[r2SCAN+rVV10] rock-salt MgO with 4 Be for Mg in 16 formula units, one quasi-random cell, (001) film clamped to the lattice of TiN, space group P1 (remark: not checked against measurements): mean bond length of Be = 1.596 Å, shortest bond of Be = 1.549 Å, effective coordination number of Be = 3, largest displacement of Be from its ideal site = 0.98 Å, mean bond length of Mg = 2.089 Å, shortest bond of Mg = 1.973 Å